compound, symmetry, case, method, remark, result
Al4GaP3As2, Cm, -, PBEsol, -, harmonic average of the effective mass of holes over crystal directions 0.348 mₑ
LiAg₃, Imm2, -, PBE, -, mean atomic volume 17.3 Å³ per atom
WAl5, P6322, "Ga substituting for Al (site 2 of 3), 1 in 30", revTPSS, doubtful: it includes the strain energy of another functional's geometry, ΔE_sub 0.13 eV
ThTl3, -, "(111) film, about 11 Å thick, with Y for the outermost Th", PBEsol, doubtful, electronic density of states near the Fermi level (within about 0.2 eV) 0.711 states/eV per atom
MgCd2Zn3O6, P31m, -, AM05, -, mean atomic volume 13.3 Å³ per atom
InAlPAs(112̄0) surface, P3m1, t_film = 8.2 Å, PBE+D3(BJ), -, IP 5.45 eV
NbSSe, Pm, "sheet, 1L", r²SCAN, -, electronic density of states near the Fermi level (within about 0.2 eV) 0.702 states/eV per atom
BiSbI6, R3, "sheet, 1 layer", PBE+D3, doubtful: it includes the strain energy of another functional's geometry, formation enthalpy -0.64 eV per atom